Computed values

Formula & Space group & System & experiment & Functional & Remark & Result \\
\hline
RuTaO4 & I4_1md, no. 109 & - & - & r²SCAN & - & formation energy from the elements -2.2 eV/atom \\
L12 Pd3Sn & Pm-3m, no. 221 & +1.5% biaxial strain parallel to (111), zero out-of-plane strain & - & r²SCAN & without LO-TO splitting & ω_max(Γ) 185 cm^-1 \\
SbRh3 & Pm-3m, no. 221 & - & - & HISS & - & calculated E_g 0.0 eV \\
ordered LiInSe1.5Te0.5 & C2, no. 5 & constrained to the Li2Ga2Se3Te lattice & - & DD-PBE0 & - & calculated E_g 2.7 eV \\
rutile (TiO2) & - & - & highest zone-centre phonon 826 cm⁻¹ (rutile, single crystal, B2g mode) & HSE & without LO-TO splitting & ω_max(Γ) 829 cm^-1 \\
MgIn2SeS2Te & P1, no. 1 & - & - & r²SCAN & - & static dielectric constant 9 \\
CsKTe & F-43m, no. 216 & - & - & GGA-PBEsol & without LO-TO splitting & ω_max(Γ) 85 cm^-1 \\
V4CrFe3 & C2, no. 5 & - & - & GGA-PBEsol & - & aggregate shear-wave velocity V_S 3.699 km/s; Debye temperature from elastic wave velocities 546.7 K \\
anti-CdI2-type Ti2O & - & - & - & r²SCAN & without LO-TO splitting & ω_max(Γ) 498 cm^-1 \\
NaLiZnGeSe4 & Pc, no. 7 & - & - & r²SCAN & - & average electronic part of the relative permittivity 5.079; n_avg (long-wavelength limit, mean over directions) 2.254 \\
Ti2V3S4Se6 & P3m1, no. 156 & - & - & HSE & - & highest spin moment of any atom 1.666 Bohr magnetons \\
SrPdSb & P-6m2, no. 187 & under uniaxial strain of +3% in the [1-100] direction & - & PET-OMAD-S (machine-learned potential) & without LO-TO splitting & ω_max(Γ) 188 cm^-1 \\